Simulation summary

Calculations on RbCeAgS3 in Cmcm with r²SCAN+rVV10 yield a Ce 4f-band center vs. VBM (occupied states) of -0.72 eV, a S 3p orbital occupancy per atom of 4.7 and a S 3p-band center vs. VBM (occupied states) of -1.81 eV.